Computed values

non-crystalline In-Ga oxide of metal composition In:Ga = 3:1, O atom (neighbours In at 2.11 Å (which has 6 O), In at 2.14 Å (5 O), In at 2.15 Å (6 O), In at 2.58 Å (7 O)), non-defective cell, melt-quench realization 7, spectrum broadened by 1 eV, photon energies calibrated using the experimental ZnO peak by r²SCAN with half a core hole (remark: such values missed their lab check; a learned potential made the glass) => O K-edge absorption threshold (taken at a cross-section of 0.25 Mb) 531.23 eV, O K-edge XAS centroid (528–548 eV) 538.40 eV, O K-edge NEXAFS peak position (1st of 2) 532.7 eV, energy position of oxygen K-edge XANES peak 2 of 2 537.3 eV
MgZnSe2 [P-4m2], interstitial Mo, an ordered alloy, with the pure elements as reservoirs by hybrid DFT (HSE06) (remark: a lower state may be missing; a hybrid suits this metal reservoir poorly; not checked against measurements) => formation energy for E<sub>F</sub> in the middle of the band gap 3.51 eV, ground-state defect charge for E<sub>F</sub> − E<sub>V</sub> = E<sub>g</sub>/2 2 e, formation energy in the +3 charge state with the Fermi level at the valence band maximum -0.24 eV, formation energy in the +2 charge state with the Fermi level at the valence band maximum 0.56 eV, formation energy in the +1 charge state with the Fermi level at the valence band maximum 2.17 eV, formation energy in the 0 charge state with the Fermi level at the valence band maximum 4.74 eV
Si(110), with one H on each top Si atom, then modified (added HCl: 1.6 per nm²), recoil ejection of Cl from the surface, kick along the outward normal to the Cl atom, which has 1 Cl-Si bond to the surface and is outermost, 1.25 nm² cell at 0 K, one trajectory after a recoil of 4.276 eV, the departing fragment being the kicked atoms with any ligands that hung on them, less any that have broken away by r²SCAN molecular dynamics => restoring (binding) force on the ejecting fragment at 221.21 fs -2.06 eV/Å
MgAl2O4 spinel [Fd-3m], Br on O's site by DFT (r2SCAN) => nearest-neighbour Br–Al distance, charge state +2 2.43 Å, Δr(Br) from the lattice site, q = +2 0.60 Å